DFT results

At the RPBE//rev-vdW-DF2 level, bond cleavage in HCOOH* to yield COOH* and H* on Ru(0001) with an acetylacetonate adlayer of 2.5 ligands nm⁻² (1.59 nm² cell, acac: acetylacetonate) (remark: the saddle is mainly another motion than the bond's breaking; the clean surface's cell may differ in width; the top lies below the separated reactants or products) shows an energy of the transition state less that on the clean surface, both relative to the gas of 0.06 eV.